Calculated properties

Compound & Method & Energy from the start [eV] \\
\hline
Si: silicon with 1 B and 2 O added, and 2 Si removed, in charge state −1, structure 5d87f8 & PBEsol & -1.21 \\
HfO2: monoclinic HfO2 with 1 C and 4 H added, in charge state +2, structure 07bc7d & DFT-r2SCAN & -0.60 \\